Simulation summary

| formula | system | theory | remark | CBM depth below vacuum [eV] |
|---|---|---|---|---|
| CdI2 | sheet | PBE | - | 3.74 |
| W2S3Se | two-dimensional structure, uniaxial strain of -0.5% in the sheet plane, transverse to the shortest primitive vector | PBEsol | doubtful | 3.51 |
| In5GaTe6 | sheet | PBEsol | - | 3.90 |
| silver indium iodide (AgInI2) | two-dimensional structure, uniaxially strained by +1.6% along a shortest lattice vector | HSE06@PBE | - | 3.20 |
| MoSeTe | two-dimensional structure | AM05 | doubtful | 4.75 |
| MoO3 | sheet, +1% uniaxial strain in its plane, at right angles to a shortest lattice vector, other dimensions held | HSE03 | - | 6.42 |
| VSeTe | two-dimensional structure, +1% in-plane biaxial strain | PBEsol | - | 5.18 |
| BiSbSe3 | two-dimensional structure, +1% in-plane biaxial strain | HSE06 | doubtful | 4.94 |
| hafnium diselenide | two-dimensional structure, +1% in-plane biaxial strain | HSE06 | - | 4.73 |
| tin platinum telluride (SnPtTe4) | two-dimensional structure | RPBE | - | 4.70 |
| WSeTe | two-dimensional structure | PBEsol | - | 3.44 |
| BiSbSe2Te | two-dimensional structure | PBE | - | 4.84 |
| CrFeBr6 | sheet, -1.6% biaxial strain in its plane | PBEsol | not the ground state | 6.10 |
| tungsten molybdenum oxide (WMoO6) | two-dimensional structure, +1.5% in-plane biaxial strain | LDA | doubtful | 7.35 |
| silicon phosphide | two-dimensional structure, -1% in-plane biaxial strain | HSE06@PBE | - | 3.57 |
| tungsten disulphide | two-dimensional structure | PBE | - | 3.90 |
| molybdenum diselenide | two-dimensional structure | PBE | - | 3.87 |
| SnBiSbTe4 | two-dimensional structure | HSE06@PBE | doubtful | 4.11 |
| SnCdSSe | two-dimensional structure | LDA | - | 4.00 |
| GaTe | sheet | WC | - | 3.84 |
| GeO | sheet | HSE06 | - | 2.22 |
| tungsten molybdenum sulfide (W3MoS8) | two-dimensional structure, uniaxial strain of +1% in the sheet plane, transverse to the shortest primitive vector | PBE | - | 3.81 |
| hafnium zirconium tin selenide (HfZrSn2Se8) | two-dimensional structure, in the unit cell of HfZrSn2S8 | WC | - | 5.19 |
| Sb2PCl2I | two-dimensional structure | HSE06 | - | 3.87 |